Calculations on substitutional Cu in Ge (at the measured lattice, charge 0, spin 1/2, about Cs symmetry, nucleus: Ge with 4 Ge at 2.44 to 2.45 Å, 3.96 Å from the atom with the most spin, mean of 2 alike) with PBEsol on HSE06 geometries (remark: probably depends on the cell's size; sensitive to the k-mesh; the isotropic part lacks core polarization) yield an a_iso(⁷³Ge) of -2.90 MHz and an anisotropic ⁷³Ge hyperfine coupling constant b (A∥ = a + 2b) of -0.87 MHz.
With HSE06, we obtain for Mo incorporated on the Ge sublattice in tetragonal GeO2 (charge +1, spin 1/2, about D2h symmetry, nucleus: Ge with 6 O at 1.85 to 1.92 Å, 2.94 Å from the atom with the most spin, mean of 2 alike) (remark: the isotropic part lacks core polarization) an a_iso(⁷³Ge) of -44.9 MHz and an anisotropic ⁷³Ge hyperfine coupling constant b (A∥ = a + 2b) of -0.91 MHz.